crystal; symmetry; system; method; remark; result
amorphous 1:4:1 indium-gallium-zinc oxide; -; "O atom (bonded to 2 In and 1 Ga; 3.05 Å from the defect) at interstitial H (charge -1; as a hydroxyl; nearest metals Zn at 2.7 Å, In at 2.7 Å, In at 3.1 Å, Zn at 3.2 Å and Ga at 3.3 Å)"; DFT-r2SCAN; "not checked against measurements; a learned potential made the glass; metals trap two of the electrons, and in HSE06 such forms are almost never as stable as charge +1; without the cell's charged background, about 0.2 eV higher per unit of positive charge; with the core hole its sign may differ"; "O 1s binding energy shift without final-state effects, relative to the O average in the defect-free film -0.34 eV; initial-state contribution to the O 1s binding energy shift, referenced to the same atom with no defect present 0.25 eV"
a-Si3N4 with 4.3 NH2/nm² and 4.3 NH/nm²; -; etch step (*N)2(*NH)SiF + HF(g) + HF(g) → (*N)2SiF2 + *NH2 + HF(g) (HF breaking the Si-N back bond (to *NH), with a second HF as the proton's relay), at the Si that starts bonded to F at 1.61, N at 1.70, N at 1.78 and N at 1.82 Å, whose 1.70 Å bond breaks, 1.16 nm² cell; r2SCAN+rVV10; "its edge-sharing tetrahedra may be unusually reactive; one patch of a glass that a learned potential made; one site of one small amorphous model; the path runs on past a lower adduct; the surface is metastable, as it has a lower form"; vibrational zero-point energy of the separated products relative to that of the separated reactants 0.11 eV
clean Si-Co-Si trilayer-terminated CoSi2(111); -; "surface Si atom (bonded to 3 Co and 3 Si, and to W of the adsorbate; level with the adsorbate-free surface's top heavy atom) beside reacted WCl6 (split into Cl5W (on Co and Si) and Cl (on Si)), coverage 0.91 per nm²"; r2SCAN+rVV10; other products may be lower; "min. Si-Co bond distance 2.23 Å; longest Si–Co bond 2.24 Å; shortest Si–Si bond length 2.58 Å; d_max(Si–Si) 2.61 Å; silicon–tungsten bond distance to the adsorbate 2.97 Å"
reaction Al(CH3CH(CH2)CH3)2(iPr-amd)* → Al(CH3CH(CH2)CH3)2* + iPr-amd* on Al/Cu-terminated θ-CuAl2(101); -; iPr-amd: N,N'-diisopropylacetamidinate; rev-vdW-DF2; the surface itself rearranges; "dTS(Al-N), breaking bond 2.80 Å; absolute value of the transition-state imaginary frequency, frozen slab 75 1/cm; net QTAIM charge on the adsorbate in the transition state -0.59 e; zero-point energy contribution to the forward activation barrier -0.03 eV"
Ge(111), with one H on each top Ge atom; -; etch step (*Ge)GeF3 → *GeF + GeF2(g) (GeF2 leaving), 1.25 nm² cell; HSE06-D3(BJ)//r2SCAN+rVV10; r2SCAN+rVV10 missed its lab check on barriers; "activation barrier 1.25 eV; overall energy barrier (largest increase from any state to a subsequent one, including desorption) 1.28 eV"
zinc-blende InP; F-43m, cubic; Ga_{P}, charge +3, spin 1/2, about Cs symmetry, nucleus: In with 4 P at 2.53 to 2.63 Å, 3.66 Å from the atom with the most spin, mean of 2 alike; PBEsol on HSE06 geometries; "this charge is never the stable one; the isotropic part lacks core polarization"; "A_iso(¹¹⁵In) 23.2 MHz; ¹¹⁵In anisotropic HF coupling A_aniso (A∥ = A_iso + 2A_aniso) 1.36 MHz"
substitutionally Ga-doped Zn2SnO4 (P4122) (12.5% of Zn sites, 3.1×10²¹ cm⁻³); -; periodic array of neutral dopants, site beside 6 O, at the undoped r2SCAN lattice, a competing form, moved to the site beside 4 O, site symmetry 2; DFT-r2SCAN; not checked against measurements; "energy relative to the lowest-energy form with site symmetry 2 0.23 eV; average bond length around Ga 1.909 Å; shortest Ga nearest-neighbor distance 1.893 Å; longest first-neighbour distance around the gallium atom 1.924 Å; Ga offset from the regular lattice position 0.01 Å"
amorphous SiO2 with 2.1 OSiMe3 and 2.1 OH per nm²; -; one impact of a neutral 25 eV Ar atom, incident along the normal, aimed at a point 0.1 Å from the highest Si atom, on a line that passes 1.55 Å from H 1.8 Å above the top and 1.67 Å from H 1.9 Å above the top, slab at 0 K; PBEsol on r2SCAN geometries; "not checked against measurements; a longer run might end differently; one trajectory, not a mean; a learned potential made the glass"; E(relaxed slab) + E(departed species at rest) − E(initial slab) − E(free projectile) 4.20 eV
wurtzite GaN; P63mc; Mn on Ga's site next to Sc on Ga's site, charge +1, spin 3/2, about Cs symmetry, nucleus: Ga with 4 N at 1.93 to 2.01 Å, 3.15 Å from the atom with the most spin, mean of 2 alike; r2SCAN on HSE06 geometries; "the isotropic part lacks core polarization; in a test radical the isotropic part was over 25% off the all-electron value"; "⁶⁹Ga isotropic hyperfine coupling 23.2 MHz; anisotropic part (A∥ − a_iso)/2 of the ⁶⁹Ga hyperfine interaction 1.41 MHz"
(100) surface of LiF; -; ligand transfer F* + Hacac → acac* + HF, which hands acac to a top Li atom (originally bonded to 5 F), 1.18 nm² cell; HSE06-D3(BJ)//r2SCAN+rVV10; "not checked against measurements; includes a rearrangement after desorption; other bonds change too; the ligand ends on another atom"; reaction energy of the product desorption step -0.23 eV
second intermediate in the aqueous cleavage of the Si-O bond of Si(NH2)2(OH)-OSiH3 (a cluster model of silicon oxynitride) by H2F3⁻; -; "3 further explicit waters, etchant at 1 mol/L, associative path; at this point: adduct"; ωB97M-V/SMD//B3LYP-D4; -; "WBI(Si–O_leaving) 0.68; IAO charge on the central Si atom 1.90 e; IAO charge on the leaving O -1.03 e; new-bond Si–F Wiberg index 0.58"
trigonal YOF; -; Be_{Y}; DD-RSH-CAM; -; "shortest Be–O bond length, q = +3 1.57 Å; off-center displacement of Be (charge state +3) 1.11 Å; shortest Be–O bond length, q = +2 1.54 Å; off-center displacement of Be (charge state +2) 1.13 Å; shortest Be–O bond length, q = +1 1.57 Å; off-center displacement of Be (charge state +1) 0.85 Å"
exchange reaction IrCl3(g) + SiH2I2(g) → IrCl2I(g) + SiH2ClI(g); -; -; ωB97X-D3(BJ); -; "r_Ir–I (new bond in product 1) 2.47 Å; Mayer bond order (MBO) of the newly formed Ir–I bond in the first product 1.21; partial atomic charge (Hirshfeld) on Ir in product 1 0.20 e; length of the newly formed Si–Cl bond in the second product 2.04 Å; MBO of the newly formed Si–Cl bond in product 2 1.18; charge on the silicon centre in the second product by Hirshfeld partitioning 0.30 e"
initially bare (110)-oriented rutile SnO2 after a surface uptake of 2.3 × 10¹⁴ HF/cm²; -; reaction HF(g) → HF(surface, split or whole), 1.29 nm² cell; HSE06//r2SCAN+rVV10; "not checked against measurements; sensitive to the slab's thickness"; "cumulative average reaction energy up to this coverage, starting from zero -1.99 eV; mean ΔE_rxn from 1.6 nm⁻² up to this coverage -1.90 eV"
amorphous In-Ga-Zn oxide (In:Ga:Zn = 2:3:1); -; O atom (bonded to 1 Ga and 2 Zn at 1.83 to 1.98 Å), defect-free, quenched sample 8; HSE06 on r2SCAN geometries; "such values missed their lab check; a learned potential made the glass"; nuclear quadrupole coupling constant C_Q of ¹⁷O 3.78 MHz
Cu; Fm-3m, cubic; substitutional Zn-Cl pair (both on Cu sites), 108-site supercell, 4.39 Å apart, on lattice sites 4.37 Å apart, sharing 2 host neighbours; RPBE on rescaled r2SCAN geometries; the same calculation in r2SCAN missed its lab check on indium's pairs in Cu and Ag; binding energy (positive for attraction) 0.000 eV
bare C54-TiSi2(001); -; "Se atom (in HSe; bonded to H, and to Si and Ti of the surface) of reacted H2Se (split into HSe (on Si and Ti) and H (on Si and Ti)), coverage 0.64 per nm²"; r2SCAN ΔSCF on r2SCAN+rVV10 geometries; "not checked against measurements; the thin slab distorts; the surface is metastable, as it has a lower form; other products may be lower"; "work-function-corrected Se 3d5/2 binding energy shift vs. Se with 2 bonded H neighbours in H2Se vapour (Φ of the adsorbate-free surface added) -3.86 eV; Se 3d5/2 binding-energy shift excluding final-state relaxation, with the pre-adsorption surface work function added (reference: Se bonded to 2 H in gas-phase H2Se) -0.10 eV; final-state (FS) term of the Se 3d5/2 CLS (ref. Se bound to 2 H in H2Se gas, adsorbate-free surface WF added) -3.76 eV"
As substituting for Si at the Σ9 (221)[1-10] symmetric tilt grain boundary in diamond-cubic Si; -; charge +1, one solute atom per 1.33 nm²; DFT-HSE06; "not checked against measurements; no finite-size charge correction"; min E_seg vs. substitutional solute in bulk Si (E_seg < 0: segregation favored) -0.14 eV
MoSi2; I4/mmm, tetragonal; brittle cleavage along a (001) sheet of Ge solutes occupying Si lattice sites, C11b structure, 2.44 Ge per nm² or 1 per 4 primitive cells of the plane, neutral cell, cut between atomic planes 1.33 Å apart, with Si outermost on both sides; PBEsol on rescaled r2SCAN geometries; not checked against measurements; "change in rigid work of separation per Ge atom relative to the pure crystal -0.73 eV; peak cohesive stress in unrelaxed cleavage, approximated by the stress at r2SCAN's peak-stress opening 34.1 GPa; peak traction change Δσ_max/σ_max,0 relative to the pure crystal (estimated at the r²SCAN peak opening) -4.7 %"
O vacancy near the interface of nitrided SiO2 on 4H-SiC(11-20); -; 3.4 Å into the amorphous SiO2 from interface 1, at a site bonded to 2 Si; DFT-r2SCAN; "one site in one model; shallow levels aren't counted"; stable charge state across the 4H-SiC band gap 0.00 e
bare amorphous InGaZnO4; -; recoil ejection of Ga from the surface, kick along the outward normal to the Ga atom, which has 4 Ga-O bonds to the surface and lies 1.28 Å below the highest atom, 1.16 nm² cell at 0 K; r2SCAN molecular dynamics; "not checked against measurements; it probably has to squeeze past another atom; a learned potential made the glass"; "threshold energy for recoil ejection 14.7 eV; ratio of threshold recoil energy to frozen-atom removal energy 1.23"
tetragonal P4mm PbZr0.5Ti0.5O3(001) ferroelectric capacitor with Rh(001) electrodes under short-circuit boundary conditions; -; 16 cation planes thick, ending in (Zr,Ti)O2 below and PbO above, ordered alloy, fcc Rh strained to fit the film, single domain, at the top electrode; r2SCAN+rVV10; "this method missed its lab check; the electrode is strained by up to 6.0%; an interface reacted; includes any change in the interface's bonding"; "switching-induced shift of the electron injection barrier (P away from minus toward the electrode) -0.07 eV; effective electrode screening length (λ_eff) -0.004 Å"
the aqueous cleavage of the Si-C bond of SiF3-CH3 (a cluster model of a low-k organosilicate) by F⁻; -; 6 further explicit waters, etchant at 1 mol/L, associative path; PBE0-D3(BJ)/SMD//B3LYP-D4; "this method missed its lab check; no saddle was found, so a constrained structure stands in for it"; Gibbs free energy change at 25 °C from the separated reactants to transition state 1 (Si-F bond-forming step) 26.9 kJ mol⁻¹
(110) face of rutile TiO2 without adsorbates; -; "etch step *TiF + HF(g) → *TiF-F + H (on 1 O) (HF splitting its H-F bond; once the site has reacted with 1 HF), 1.15 nm² cell"; r2SCAN+rVV10; "not checked against measurements; a higher saddle may lie on the way; sensitive to the slab's thickness"; "activation energy from the adsorbed state 0.91 eV; ΔETS (relative to the separated reactants) -0.04 eV; reverse activation energy 0.37 eV"